DFT results

When C5H5 adsorbed on the Al/Sc-terminated Al3Sc(111) surface (slab cell with a surface area of 2.03 nm²) is calculated with r2SCAN+rVV10//rev-vdW-DF2 (remark: not checked against measurements; the surface itself rearranges), the ΔEf per adsorbate at 3.0 nm^-2 vs. CH4(g) and H2(g), mean is 5.37 eV and the ΔEf per adsorbate at 3.4 nm^-2 vs. CH4(g) and H2(g), mean is 5.42 eV.